DFT results

Q: What does r²SCAN give for neutral V_Sb (site 5 of 8) in rhombohedral InGa3Sb4 in R3m (48-atom cell, from the pure elements) (remark: doubtful)?
A: The formation energy is 2.10 eV.

Q: What does HSE give for a neutral O vacancy (site 3 of 8) in Mg3Al2GeO8 in Cm (28-atom cell, from the pure elements) (remark: doubtful: it includes the strain energy of another functional's geometry)?
A: The formation energy is 3.73 eV.